Q: What does HSE06 give for orthorhombic Rb₃AuSn₄ (Pmmn, no. 59)?
A: The V/N is 40 A^3/atom.